Calculated properties

formula & case & theory & shortest C-Rh distance (adsorbate C, surface Rh) [Å] & shortest O-Rh distance (adsorbate O, surface Rh) [Å] & d_C–H of the adsorbed species [Å] & d_C–O of the adsorbed species [Å] \\
\hline
HCO adsorbed on Rh(111) precovered with 6.0 Cl per nm² & 1.01 nm² cell & rev-vdW-DF2 & 2.08 & 2.08 & 1.11 & 1.28 \\